Computed values

| compound | space group | system | functional | remark | result |
|---|---|---|---|---|---|
| monoclinic SnTiS2Se2 | C2/m | sheet, 2 monolayers | PBE+rVV10L | - | electronic density of states near the Fermi level (within about 0.2 eV) 0.237 states/eV per atom |
| monoclinic InAl3Hg2Se8 | C2 | - | PBEsol | - | directionally averaged hole effective mass (harmonic mean) 0.299 m₀; mixing enthalpy with respect to I-4 HgIn2Se4 and I-4 HgAl2Se4 1.417 meV atom⁻¹ |
| ferroelectric TaLiO3 | - | (11-20) surface, 5.1 Å slab | PBE | doubtful: it includes the strain energy of another functional's geometry | surface energy γ 1.01 J/m^2 |
| MgZnCdO3 | Cm | - | r²SCAN | - | average nearest-neighbor distance around Zn (CN = 4) 1.991 angstrom; average nearest-neighbor distance around Cd (CN = 4) 2.196 angstrom |
| InGa6As2Sb5 | R3m | neutral Sb-on-As antisite (next to 1 Ga and 3 In), 42-atom cell, from the pure elements | PBEsol | - | formation energy E_f 0.44 eV |
| rhombohedral CaSiGe | R3m | (11-20) surface, 5.8 Å slab | LDA | doubtful: it includes the strain energy of another functional's geometry | surface energy γ 1.03 J/m^2 |
| Fe4NaSb12 skutterudite | - | point defect Cu_Fe, 1-in-8 replacement | PBEsol | - | electronic density of states near the Fermi level (within about 0.4 eV) 0.652 states/eV per atom; near-EF spin polarization -34.33 %; net magnetic moment of the simulation cell (spin only) 2.913 Bohr magnetons; largest local magnetic moment (spin contribution) 0.778 Bohr magnetons |
| cubic Ca3AsCl3 | Pm-3m | neutral point defect V_Cl, 28-atom supercell | PBEsol | - | net magnetic moment of the simulation cell (spin only) 1 Bohr magnetons; largest local magnetic moment (spin contribution) 0.022 Bohr magnetons |
| monoclinic ScYCaTe2Se2 | P2/m | - | PBEsol | - | largest normal-mode wavenumber at the simulation cell's Brillouin-zone center 251.4 1/cm; mixing enthalpy with respect to P2/m CaY2Te2Se2 and P2/m CaSc2Te2Se2 6.947 meV atom⁻¹; directionally averaged hole effective mass (harmonic mean) 0.263 m₀ |
| β-Ga2O3 | C2/m | point defect Hg_Ga (4-fold site), doped with 8.33% mercury | PBE+D3(BJ) | - | net magnetic moment of the simulation cell (spin only) 1 Bohr magnetons; largest local magnetic moment (spin contribution) 0.190 Bohr magnetons |
| monoclinic Sc2GaInO6 | Cm | - | MACE-MPA-0+D3(BJ) (machine-learned potential) | - | elastic Debye temperature θD 435.4 K |
| GaAl2P3 | I-4m2 | (100) surface, 5.8 Å film | r²SCAN | - | VBM depth below vacuum 5.80 eV |
| orthorhombic AlInAsSb | Pmm2 | - | PBEsol | - | theoretical energy gap between occupied and unoccupied states 0.182 eV |
| ZrPdSn | F-43m | neutral Pd interstitial, 24-atom cell | PBE | doubtful: the k-points may have missed a band edge, or a crossing of bands | theoretical energy gap between occupied and unoccupied states 0.049 eV |
| trigonal Mg6Te5Se | P31m | - | PBEsol | - | speed of sound (longitudinal, polycrystalline) 3.794 km s⁻¹; aggregate shear-wave velocity VS 1.766 km s⁻¹; elastic Debye temperature θD 186.3 K |
| rhombohedral Ti2NiMnO6 | R3 | neutral point defect H_i, 40-atom supercell | PBE | - | largest displacement magnitude among host-lattice atoms 0.200 angstrom |
| orthorhombic PdHfSi | Pnma | point defect Sc_Hf, doped with 25% scandium | PBEsol | - | theoretical energy gap between occupied and unoccupied states 0.000 eV |
| orthorhombic NiPdSi2 | Pmn2_1 | neutral point defect V_Si (site 1 of 2), 32-atom supercell | PBE | - | electronic density of states near the Fermi level (within about 0.4 eV) 0.275 states/eV per atom |
| rhombohedral Al2GaIn2P5 | R3m | (11-20) surface, 8.0 Å slab | r2SCAN0+D4 | - | theoretical electronic band gap 2.93 eV |
| rhombohedral PbSiGe2 | R3m | (11-20) surface, 4.2 Å slab | PET-MAD-S 1.6 (machine-learned potential) | - | surface energy γ 0.69 J/m^2 |
| W3TeSe5 | - | sheet | Stillinger-Weber (force field) | - | average in-plane Young's modulus of the sheet 117.4 N/m |
| CsCl-type MnNi | - | (110) surface, 6.1 Å slab | MACE-MPA-0 (machine-learned potential) | - | surface energy γ 1.65 J/m^2 |
| AlB2-type YB2 | - | point defect Sc_Y, 1-in-8 replacement | r²SCAN | - | unit-cell edge length a 3.281 angstrom; unit cell dimension c 3.830 angstrom; avg. dopant–NN distance (12 neighbors) 2.656 angstrom; ΔV/V (per-atom volumes) -2.007 % |
| tetragonal Si5C2Ge3 | I-4m2 | - | PBE | - | heat of formation 0.31 eV/atom |